formula; space group; theory; remark; ΔH_mix relative to PbO (Pbcm) and SrO (Pbcm) [meV per atom]
SrPbO2; Pmc21; r²SCAN; doubtful: it includes the strain energy of another functional's geometry; 24.03